Ti6In2O (Fm-3m), (111) surface, 14.3 Å film by r²SCAN+rVV10 -> surface energy 2.29 J/m2
GaPtTi (P63/mmc), (11-20) face, slab thickness = 8.7 Å by PET-MAD-S 1.6 (machine-learned potential) -> surface energy 2.03 J/m2
Cd2HgS2Te (I-4m2), (100) face, slab thickness = 6.5 Å by DFT (PBEsol) -> surface energy 0.31 J/m2
AlBiO3 (Pcca), (001) face, slab thickness = 9.8 Å by DFT (r2SCAN) -> surface energy 1.69 J/m2
AsCaFRu (P4/nmm), (100) face, slab thickness = 8.1 Å by vdW-DF (remark: doubtful: it includes the strain energy of another functional's geometry) -> surface energy 1.21 J/m2
Ni3Ta (P63/mmc), (10-10) face, slab thickness = 8.8 Å by r²SCAN+rVV10 (remark: doubtful: the cell's symmetry or starting geometry may have kept it from a lower structure) -> surface energy 2.89 J/m2
Mg6S5Se (C2/m), (010) surface, 16.6 Å film by WC (remark: doubtful: it includes the strain energy of another functional's geometry) -> surface energy 1.06 J/m2
BNbO4 (F-43m), (110) face, slab thickness = 5.4 Å by DFT (LDA) (remark: doubtful: it includes the strain energy of another functional's geometry) -> surface energy 2.24 J/m2
K2Na2O4Th (C2/m), (001) face, slab thickness = 21.3 Å by rMS-RPBEl (remark: doubtful: it includes the strain energy of another functional's geometry) -> surface energy 0.23 J/m2
Ca2O3Sr (P-3m1), (10-10) face, slab thickness = 6.0 Å by DFT (r2SCAN) -> surface energy 1.96 J/m2
ordered W0.5Mo0.5Pd2 (P4/mmm), (101) face, slab thickness = 10.6 Å by r²SCAN-L (remark: doubtful: it includes the strain energy of another functional's geometry) -> surface energy 2.00 J/m2
ScZrRuAg (P4mm), (110) surface, 9.0 Å film by DFT (PBEsol) -> surface energy 1.56 J/m2
Tl2PdClBr3 (Amm2), (010) surface, 10.1 Å film by optB88-vdW (remark: doubtful: it includes the strain energy of another functional's geometry) -> surface energy 0.29 J/m2
Hg3STe2 (I-4m2), (100) face, slab thickness = 4.5 Å by PET-OMat-S (machine-learned potential) -> surface energy 0.07 J/m2
AuLaZn2 (Cmcm), (001) face, slab thickness = 13.5 Å by hybrid DFT (HSE06) (remark: doubtful: it includes the strain energy of another functional's geometry) -> surface energy 1.03 J/m2
YNiSiN (P4/nmm), (100) surface, 3.6 Å film by hybrid DFT (HSE06) (remark: doubtful: it includes the strain energy of another functional's geometry) -> surface energy 1.55 J/m2